First-principles data

bare Cu(111), reaction Ru(EtCp)2 → C14H17Ru* + H* (by C-H scission; Ru(EtCp)2 = bis(ethylcyclopentadienyl)ruthenium) at a full inhibitor layer of 1,2,4-triazole (bound by triazole → C2H2N3* + ½ H2; 5.4 per nm²), 1.48 nm² cell / r2SCAN+rVV10 (remark: the inhibitors move aside, over an unknown barrier) / Bader atomic charge of the C atom taking part in the reaction, at the transition state: -0.17 e / Bader atomic charge of the H atom taking part in the reaction, at the transition state: -0.15 e
clean (0001) facet of Ru, reaction Ru(tmm)(CO)3 → Ru(tmm)(CO)2* + CO* (Ru(tmm)(CO)3 = tricarbonyl(trimethylenemethane)ruthenium) at a full inhibitor layer of phenol (bound by phenol → C6H5O* + ½ H2; 2.5 per nm²), 1.57 nm² surface unit cell / r2SCAN+rVV10 (remark: the inhibitors move aside, over an unknown barrier) / Bader atomic charge of the C atom taking part in the reaction, at the transition state: 0.61 e
clean (110) facet of W, reaction C7H18NSi* + H2O → SiMe3(NEt2) + OH* at a full inhibitor layer of (diethylamino)trimethylsilane (bound by SiMe3(NEt2) → SiC7H18N* + ½ H2; 2.0 per nm²), 1.48 nm² surface unit cell / r2SCAN+rVV10 / Bader atomic charge of the C atom taking part in the reaction, at the transition state: -1.26 e / Bader atomic charge of the N atom taking part in the reaction, at the transition state: -1.45 e / Bader atomic charge of the O atom taking part in the reaction, at the transition state: -1.26 e / Bader atomic charge of the H atom taking part in the reaction, at the transition state: 0.61 e